ωB97X-D3(BJ) predicts that gaseous Ru(CO)3(PH3) (name: tricarbonyl(phosphine)ruthenium) has a θ_max(C–Ru–P) of 176 °.